Simulation summary

[r2SCAN-L] monoclinic CuClI (P2_1/m, monoclinic) (remark: doubtful: it includes the strain energy of another functional's geometry): ΔEf = -0.42 eV per atom
[r2SCAN+rVV10] tetragonal Fe2BeSi (P4/mmm, tetragonal): ΔEf = -0.12 eV per atom
[r²SCAN] tetragonal Ni3PtGe2 (P4mm, tetragonal): ΔEf = -0.32 eV per atom
[PBEsol] rhombohedral BiAuS2 (R-3m, rhombohedral): ΔEf = -0.10 eV per atom
[PBEsol] orthorhombic PbSrCu2Lu2Te6 (Amm2, orthorhombic): ΔEf = -0.90 eV per atom
[HSE06] CeNi2In (Fm-3m) (remark: doubtful: it includes the strain energy of another functional's geometry): ΔEf = -0.38 eV per atom
[PBEsol] monoclinic hafnium germanate (Pc, monoclinic): ΔEf = -2.70 eV per atom
[PET-MAD-S 1.6 (machine-learned potential)] monoclinic Cu2SiTe3 (Cc, monoclinic): ΔEf = -0.12 eV per atom
[r²SCAN] orthorhombic strontium gallate (Pnma, orthorhombic): ΔEf = -2.39 eV per atom
[r²SCAN] hexagonal AlCuPtY3Mg3 (P-6, hexagonal): ΔEf = -0.55 eV per atom
[SevenNet-l3i5 (machine-learned potential)] trigonal Pb3Ge3S2Se4 (P-3m1, trigonal): ΔEf = -0.37 eV per atom
[r²SCAN] hexagonal Nb2Ba4O9 (P6_3/m, hexagonal): ΔEf = -3.20 eV per atom
[BLYP] cubic Mg6Si2NF (Fm-3m, cubic): ΔEf = -0.73 eV per atom
[mBEEF] Sc5Co4Pb (P4/mmm) (remark: doubtful: it includes the strain energy of another functional's geometry): ΔEf = -0.41 eV per atom
[HSE06] rhombohedral Al5In2As4Sb3 (R3m, rhombohedral) (remark: doubtful: it includes the strain energy of another functional's geometry): ΔEf = -0.39 eV per atom
[r²SCAN] CsKSeF6 (P312): ΔEf = -2.37 eV per atom